Calculated properties

At the r2SCAN level, a neutral vacancy on the C sublattice (site 1 of 3) in NbTi<sub>5</sub>C<sub>6</sub> (space group P-3m1) (supercell of 48 atoms) shows a mean radial shift ⟨Δr⟩ of the defect's first neighbours (negative if inward) of 0.083 Å and a displacement d<sub>max</sub> of the most displaced host atom of 0.086 Å.
According to r2SCAN, a neutral Sb-on-Ni antisite defect in Ni<sub>3</sub>AuSb<sub>8</sub> (space group R-3) (supercell of 48 atoms) has a mean radial shift ⟨Δr⟩ of the defect's first neighbours (negative if inward) of 0.323 Å and a displacement d<sub>max</sub> of the most displaced host atom of 0.339 Å.
According to r2SCAN, a neutral Hf-on-Zr antisite defect (site 2 of 3) in HfZr<sub>3</sub>WC<sub>5</sub> (space group R3m) (supercell of 30 atoms) has a mean radial shift ⟨Δr⟩ of the defect's first neighbours (negative if inward) of -0.016 Å.
According to HSE06, a neutral Cr vacancy (4-fold site) in KCr3O8 (space group P-1) (36-atom cell) has a mean radial shift ⟨Δr⟩ of the defect's first neighbours (negative if inward) of -0.079 Å and a displacement d<sub>max</sub> of the most displaced host atom of 1.161 Å.
According to r2SCAN+D3(BJ), a neutral vacancy on the C sublattice (site 4 of 5) in MgC<sub>5</sub>P<sub>2</sub>H<sub>16</sub>O<sub>9</sub>Cl<sub>2</sub> (space group P-1) (supercell of 70 atoms) (remark: doubtful: the result may have an error that comes from the set-up or the analysis) has a mean radial shift ⟨Δr⟩ of the defect's first neighbours (negative if inward) of -0.744 Å.
At the r2SCAN level, a neutral vacancy on the Zn sublattice (site 1 of 3) in CdZn<sub>3</sub>Se<sub>4</sub> (space group Cm) (supercell of 32 atoms) shows a mean radial shift ⟨Δr⟩ of the defect's first neighbours (negative if inward) of -0.071 Å and a displacement d<sub>max</sub> of the most displaced host atom of 0.185 Å.
At the r2SCAN level, a neutral La-on-In antisite defect in CsCl-type LaIn (supercell of 32 atoms) shows a mean radial shift ⟨Δr⟩ of the defect's first neighbours (negative if inward) of 0.048 Å and a displacement d<sub>max</sub> of the most displaced host atom of 0.189 Å.
At the PBEsol level, a neutral vacancy on the In sublattice in Ce<sub>2</sub>InGe<sub>2</sub> (space group P4/mbm) (supercell of 30 atoms) shows a mean radial shift ⟨Δr⟩ of the defect's first neighbours (negative if inward) of -0.070 Å and a displacement d<sub>max</sub> of the most displaced host atom of 0.103 Å.